Calculated properties

Calculations on the (100) surface plane of tetragonal ordered Mg$_{0.5}$Zn$_{0.5}$O (space group P4/nmm, no. 129) (film thickness 9.0 Å) with mBEEF yield an ionization potential of 4.99 eV.